When Ir thermal ALD process IrCl3/O2/H2 on Ir(111) (doses: 10 Pa for 2 s then 100 Pa for 10 s then 100 Pa for 10 s, with 5 s purges) is calculated with a mean-field microkinetic model on r²SCAN+rVV10//rev-vdW-DF2 (worse than guessing on published processes) (remark: this model missed its lab check; unlimited, CVD-like growth from an endless supply of gas), the net Ir growth per cycle (300 °C) is 4.0 atoms/nm² and the net Ir growth per cycle (400 °C) is 93 atoms/nm².